First-principles data

DFT (r2SCAN) gives a Zn atom (bonded to 4 O; 3.95 Å from the defect) at an O vacancy holding one H (charge +1; as H on metal; the missing O was bonded to 1 In, 1 Ga and 1 Zn; nearest metals Zn at 2.0 Å, Ga at 2.0 Å, In at 2.5 Å, Ga at 2.7 Å and Ga at 3.1 Å) in amorphous InGaZnO4 (remark: such values missed their lab check; a learned potential made the glass) a quadrupole coupling C_Q of ⁶⁷Zn of 28.6 MHz and a field-gradient asymmetry η of 0.48.